V5In (#65) by DFT-r2SCAN => average net Bader charge per V atom 0.16 e, average net Bader charge per In atom -0.81 e
Sc5Mg2Rh2In (#127) by DFT-r2SCAN => average net Bader charge per Sc atom 1.38 e, average net Bader charge per Mg atom 0.57 e, average net Bader charge per Rh atom -3.00 e, average net Bader charge per In atom -2.04 e
Sr2CaRhO6 (#225) by DFT-r2SCAN => average net Bader charge per Sr atom 1.66 e, average net Bader charge per Ca atom 1.54 e, average net Bader charge per Rh atom 2.06 e, average net Bader charge per O atom -1.15 e
CaAu3Si (#129) by DFT-r2SCAN => average net Bader charge per Ca atom 1.51 e, average net Bader charge per Au atom -0.79 e, average net Bader charge per Si atom 0.85 e
Rb4As2S5 (Cm) by r2SCAN+rVV10 => average net Bader charge per Rb atom 0.82 e, average net Bader charge per As atom 0.76 e, average net Bader charge per S atom -0.96 e
Sc8As3PSe3 (#166) by DFT-r2SCAN => average net Bader charge per Sc atom 1.54 e, average net Bader charge per As atom -1.91 e, average net Bader charge per P atom -1.94 e, average net Bader charge per Se atom -1.54 e
Li3CoMnO5 (#12) by r2SCAN+U => average net Bader charge per Li atom 0.90 e, average net Bader charge per Co atom 1.47 e, average net Bader charge per Mn atom 1.98 e, average net Bader charge per O atom -1.23 e
Cu5In (#12) by DFT-r2SCAN => average net Bader charge per Cu atom -0.07 e, average net Bader charge per In atom 0.37 e
MgP8N14 (#63) by DFT-r2SCAN => average net Bader charge per Mg atom 1.77 e, average net Bader charge per P atom 3.65 e, average net Bader charge per N atom -2.21 e
HoAl3 (Pm-3m) by DFT-r2SCAN => average net Bader charge per Ho atom 1.09 e, average net Bader charge per Al atom -0.36 e
ordered Hf0.25Ti0.75As0.5P0.5 (#156) by DFT-r2SCAN => average net Bader charge per Hf atom 1.72 e, average net Bader charge per Ti atom 1.49 e, average net Bader charge per As atom -1.35 e, average net Bader charge per P atom -1.74 e
TiNb2Rh9 (#123) by DFT-r2SCAN => average net Bader charge per Ti atom 1.56 e, average net Bader charge per Nb atom 1.50 e, average net Bader charge per Rh atom -0.51 e
Ba3Ga2SnGe (Imm2) by DFT-r2SCAN => average net Bader charge per Ba atom 1.18 e, average net Bader charge per Ga atom -0.50 e, average net Bader charge per Sn atom -1.23 e, average net Bader charge per Ge atom -1.33 e
Hf6In2N (#225) by DFT-r2SCAN => average net Bader charge per Hf atom 0.78 e, average net Bader charge per In atom -1.32 e, average net Bader charge per N atom -2.06 e
C15H9BrClF4IO3 (#2) by r2SCAN+rVV10 => average net Bader charge per F atom -0.67 e
TiNbWZn (#99) by DFT-r2SCAN => average net Bader charge per Ti atom 1.21 e, average net Bader charge per Nb atom 0.64 e, average net Bader charge per W atom -1.04 e, average net Bader charge per Zn atom -0.81 e